compound; case; theory; ground-state q_Bader(Ge) [e]; Bader charge difference Δq of Ge (defective minus pristine crystal) [e]
diamond-cubic germanium; S_Ge-P_Ge associate, at the measured lattice, charge +1, atom: Ge with 1 S at 2.37 Å and 3 Ge at 2.42 to 2.47 Å, 2.4 Å from the defect; r2SCAN; 0.27; 0.27